Simulation summary

When the reaction Ru(cyclo[C(CH(CH2)(CH3))CHCHC(CH3)CHCH])* → Ru* + cyclo[C(CH(CH2)(CH3))CHCHC(CH3)CHCH]* on Ru(10-15) is calculated with rev-vdW-DF2 (remark: the barrier may be far too high, as the path may not begin at the reactant's lowest pose), the Ru-C distance in the transition state (breaking bond) is 3.01 Å, the magnitude of the transition state's imaginary frequency (rigid slab) is 254 cm-1, the net Bader charge on the adsorbate in the transition state is -0.65 e and the zero-point correction to the forward barrier is -0.10 eV.

When the reaction Ru(dmbd)(CO)2* → Ru(dmbd)(CO)* + CO* on Al-terminated RuAl(100) (dmbd: 2,3-dimethylbutadiene) is calculated with rev-vdW-DF2, the Ru-C distance in the transition state (breaking bond) is 2.61 Å, the magnitude of the transition state's imaginary frequency (rigid slab) is 8 cm-1, the net Bader charge on the adsorbate in the transition state is -2.75 e and the zero-point correction to the forward barrier is 0.00 eV.